Calculated properties

1. a-HfO2 slab with 6.7 surface OH per nm², reaction O-H* + HfCp(OMe)3 → O-Hf(C5H5)(OMe)2* + MeOH (HfCp(OMe)3 = (cyclopentadienyl)trimethoxohafnium) at a full inhibitor layer of bis(dimethylamino)dimethylsilane (bound by SiMe2(NMe2)2 + H* → SiC4H12N* + C2H7N; 1.7 per nm²), less one molecule per cell,, supercell area of 1.19 nm²: r²SCAN+rVV10 (remark: one patch of a glass that a learned potential made) Bader net atomic charge of the reacting Hf at the saddle point 2.54 e
2. amorphous SiO2 with 4.1 OH per nm², reaction O-H* + HfCl4 → O-HfCl3* + HCl at a full inhibitor layer of butanoic acid (bound by nPrCOOH + OH* → C4H7O2* + H2O; 3.4 per nm²), less one molecule per cell,, 1.45 nm² cell: r²SCAN+rVV10 (remark: an unconfirmed saddle; one patch of a glass that a learned potential made; the slab has a lower form) Bader net atomic charge of the reacting Hf at the saddle point 2.57 e, Bader net atomic charge of the reacting Cl at the saddle point -0.56 e